DFT results

TPSS predicts that marcasite-type RuTe2 (uniaxially strained by +3.6% along [100], zero transverse strain) has an E_strain of 15.16 meV/atom and a uniaxial stress (tension positive) of 5.660 GPa.

MACE-MPA-0 (machine-learned potential) gives Cs6OI4 (R-3c, #167) a Hill-averaged shear modulus GH of 5.09 GPa, a polycrystalline Young's modulus (Hill) of 12.94 GPa, an elastic stiffness c11 of 16.33 GPa, an elastic stiffness c12 of 5.89 GPa, an elastic stiffness c13 of 4.76 GPa and an elastic stiffness c33 of 21.88 GPa.

DFT-LDA gives LuAlO3 (R-3) (on the lattice of ScAlO3) (remark: doubtful) a harmonic mean of the directional hole effective masses of 1.444 m₀.

GFN1-xTB (tight binding) predicts that Mo4S4Se3Te (P3m1) (+1.5% biaxial strain in the (0001) plane) (remark: doubtful: it relaxed to a cell whose proportions differ from the given one's by over 8%) has a computed energy band gap of 0.0 eV.